Computed values

PBEsol run on HfZrSi4 [F222] finished: density of states within about 0.2 eV of the Fermi level = 0.319 states/eV per atom
PBEsol run on Ni3Sn2Sb2 [Cm] finished: density of states within about 0.2 eV of the Fermi level = 0.411 states/eV per atom
r²SCAN run on ZrTa2 [Fd-3m] finished: density of states within about 0.2 eV of the Fermi level = 2.122 states/eV per atom
RPBE run on IrNi3Ge2Si2 [Pm], +2% biaxial strain in the (001) plane finished: density of states within about 0.2 eV of the Fermi level = 0.304 states/eV per atom
WC run on AgAl3 [Pm-3m] finished: density of states within about 0.2 eV of the Fermi level = 0.343 states/eV per atom, mean Fermi velocity = 13.02 10⁵ m/s, energy relative to the P-1 structure = 46.92 meV/atom
PBEsol run on IrNiCuAl [P4mm] finished: density of states within about 0.2 eV of the Fermi level = 0.665 states/eV per atom, mean Fermi velocity = 3.181 10⁵ m/s
PBE run on rocksalt SiC [Fm-3m] finished: density of states within about 0.2 eV of the Fermi level = 0.151 states/eV per atom, mean Fermi velocity = 4.962 10⁵ m/s, energy relative to the R3m structure = 737.4 meV/atom
WC run on PbHgSSe [P4/mmm] finished: density of states within about 0.2 eV of the Fermi level = 0.304 states/eV per atom, mean Fermi velocity = 5.830 10⁵ m/s
PBEsol run on B2 TiRu finished: density of states within about 0.2 eV of the Fermi level = 0.268 states/eV per atom, mean Fermi velocity = 6.656 10⁵ m/s, Drude plasma energy (mean over directions) = 4.981 eV, resistivity times mean free path, ρλ (mean over directions) = 14.45 10⁻¹⁶ Ω m²
PBE run on Cr4GaAlC2 [P-6m2], biaxially strained by +0.5% in the (0001) plane finished: density of states within about 0.2 eV of the Fermi level = 0.859 states/eV per atom, energy relative to the unstrained cell = 0.628 meV/atom, mean in-plane stress, positive in tension = 1.724 GPa
r²SCAN run on Ge2SiC [P-4m2], biaxially strained by +2% in the (001) plane finished: density of states within about 0.2 eV of the Fermi level = 0.045 states/eV per atom
PBEsol run on BiRuO3 [R3c], biaxially strained by +1% in the (0001) plane finished: density of states within about 0.2 eV of the Fermi level = 0.621 states/eV per atom, energy relative to the unstrained cell = 2.567 meV/atom, mean in-plane stress, positive in tension = 3.716 GPa
PBE+D3(BJ) run on CoNiO4 [R-3m], under uniaxial strain of -3% in the [11-20] direction finished: density of states within about 0.2 eV of the Fermi level = 0.386 states/eV per atom, spin polarisation near the Fermi level = -74.94 %, largest spin moment on one atom = 0.747 μB, energy relative to the unstrained cell = 8.316 meV/atom, uniaxial stress, positive in tension = -8.524 GPa
WC run on PtCoSi [F-43m] finished: density of states within about 0.2 eV of the Fermi level = 0.521 states/eV per atom, mean Fermi velocity = 5.578 10⁵ m/s
revPBE run on Ge2SbGaTe5 [P3m1], +0.75% biaxial strain in the (0001) plane finished: density of states within about 0.2 eV of the Fermi level = 0.255 states/eV per atom
LAK run on Fe2Ni3Ag3 [P4mm] finished: density of states within about 0.2 eV of the Fermi level = 0.782 states/eV per atom, largest spin moment on one atom = 3.323 μB